DFT results

Sn3Si3GeC3 in Cm
functional: MACE-MPA-0 (machine-learned potential)
shear modulus (Hill average): 35.70 GPa
Young's modulus (Hill average): 94.94 GPa
highest zone-centre vibration of the computed cell: 624.9 cm⁻¹
Poisson's ratio (Hill average): 0.330
longitudinal speed of sound in a polycrystal: 5.150 km/s
transverse speed of sound in a polycrystal: 2.595 km/s